When NbBr$_{5}$ + SiHCl$_{3}$ → Nb(SiCl$_{3}$)Br$_{4}$ + HBr (silylation, gas phase) is calculated with ωB97X-D3(BJ), the Nb–Br interatomic distance for the bond that reacts in the first reactant is 2.45 Å, the Mayer bond order in reactant 1 of the Nb–Br bond involved in the reaction is 1.16, the Hirshfeld partial charge on the Nb atom of the first reactant is 0.61 e, the length of the reacting H–Si bond in the second reactant is 1.47 Å and the Mayer bond index for the H-Si bond that reacts in the second reactant is 0.94.